Within ωB97M-V//PBE0-D3(BJ), the gas-phase reaction Pb(NEt2)2 → PbH(NEt2) + EtN=CHMe (remark: not checked against measurements) is found to have an enthalpy of activation at 298 K (one step) of 108.7 kJ mol⁻¹, a single-step Gibbs free energy barrier at 298 K and 1 bar of 110 kJ mol⁻¹, a single-step Gibbs free energy barrier at 500 K and 1 bar of 110 kJ mol⁻¹ and a single-step Gibbs free energy barrier at 700 K and 1 bar of 111 kJ mol⁻¹.
Within ωB97M(2)//PBE0-D3(BJ), the gas-phase reaction TeEt2 + NH3 → TeEt(NH2) + C2H6 (remark: not checked against measurements; the barrier from the reactants' complex may be much higher) is found to have a Δ‡H (one step, 298 K, from separated reactants) of 294.8 kJ mol⁻¹.
the gas-phase reaction MoCl5 + Si(OOH)(OSiH3)3 → Mo(OOSi(OSiH3)3)Cl4 + HCl (second reactant: a molecular model of a hydroperoxide; surface modeled: silica) was studied in r2SCAN-D4//ωB97X-D3(BJ) (remark: not checked against measurements; another of the model's groups binds in the highest saddle, which may lie too low), where its ΔH‡ (298 K, doublet path, vs. separated reactants) equals -8.7 kJ mol⁻¹.